Computed values

Task: estimate the DFT (PBEsol) result for In₂Ga₂N₃As in P3m1 (remark: without LO-TO splitting).
Answer: highest Γ-point phonon frequency 616 cm⁻¹

Q: What does SevenNet-0 (machine-learned potential) give for Mo5Ir4Ni in P4/mmm (remark: without LO-TO splitting)?
A: The highest Γ-point phonon frequency is 243 cm⁻¹.

Q: What does PET-MAD-S 1.6 (machine-learned potential) give for AuSn5P4 in I4/mmm (remark: without LO-TO splitting)?
A: The highest Γ-point phonon frequency is 241 cm⁻¹.

Q: What does MACE-MPA-0 (machine-learned potential) give for intermetallic FeCo₄Ni₃ in R3m (remark: without LO-TO splitting)?
A: The highest Γ-point phonon frequency is 259 cm⁻¹.